First-principles data

Crystal; Space group; System; Method; Result
hexagonal PtMnGe; P6_3/mmc; -; WC; "density of states within about 0.2 eV of the Fermi level 0.598 states/eV per atom; spin polarisation near the Fermi level -23.46 %; largest spin moment on one atom 3.303 μB"
tetragonal NiIr8; I4/mmm; uniaxially strained by +0.75% along [100]; r2SCAN meta-GGA; "lattice constant c 3.806 Å; density 21.15 g/cm³; mean distance to the nearest neighbour 2.690 Å; shortest distance from Ni to its first shell of neighbours 2.688 Å; longest distance from Ni to its first shell of neighbours 2.718 Å; mean transverse strain -0.188 %"